We ran r2SCAN+rVV10 on the etch step (*CH2)2(*O)SiF + HF(g) + H2O(g) → (*CH2)(*O)SiF2 + *CH3 + H2O(g) (HF breaking the Si-C back bond, with H2O as the proton's relay; CH2 in place of two of the site's O neighbours) on α-cristobalite SiO2(101) with 4.9 Q3 silanols per nm² (1.63 nm² surface cell) and found that its lower bound on the transition state's imaginary frequency is 760 cm-1.